Computed values

Task: estimate the r²SCAN result for Ti at a (10-13)[1-210] STGB in hcp Ru (solute coverage 1.5 atoms/nm²) (remark: this method missed its lab check).
Answer: min. E_seg, E(most stable segregation site) − E(most stable site in bulk Ru) -0.43 eV